Simulation summary

DFT-r2SCAN gives Ga2InP2Sb (No. 156) a cell volume per atom of 24.8 Å³ per atom.
DFT-PBEsol gives MgZn3O4 (No. 115) (ε_[110] = +3%, uniaxial) a lowest Γ-point phonon frequency excluding acoustic modes (imaginary reported as negative) of 102.7 cm⁻¹.
DFT-r2SCAN gives a sheet of HfSe2 (hafnium diselenide) (+2.4% in-plane uniaxial strain perpendicular to the shortest lattice vector) a strain energy per atom of 4.931 meV per atom and a uniaxial stress (tension positive) of 1.687 N/m.
DFT-PBE predicts that LiHSbNbO6 (No. 146) has a heat of formation of -1.69 eV per atom.
DFT-PBEsol predicts that CoPd (No. 187) (ε_[0001] = +0.75%, uniaxial) has a unit-cell edge length a of 2.648 Å, a lattice constant c of 4.218 Å, a crystallographic density Dx of 10.72 g cm⁻³, an average distance from each atom to its closest neighbor of 2.605 Å, a shortest Pd–X distance (X in the first shell) of 2.605 Å and a largest Pd–ligand distance in the first coordination shell of 2.648 Å.
PET-OMat-S (machine-learned potential) gives TaNbN2 (P-6) (-0.8% biaxial strain in the (0001) plane) a strain energy per atom of 2.937 meV per atom and a mean in-plane stress σ∥ (positive = tensile) of -5.119 GPa.
DFT-PBEsol predicts that a sheet of TiReS4 has a WF of 5.81 eV.
PBE+D3(BJ) predicts that CdZnSe2 (No. 156) (at 6 GPa) has a cell volume per atom of 23.2 Å³ per atom.